DFT results

## hafnium titanium niobium nitride (HfTiNbN<sub>3</sub>) in P3m1, #156, (11-20) surface, 4.6 Å thick film
DFT-r2SCAN results
mean distance to the closest neighbouring atom: 2.083 Å
separation of the film's two opposite outermost atomic planes: 3.172 Å
minimum distance between any two atoms: 2.005 Å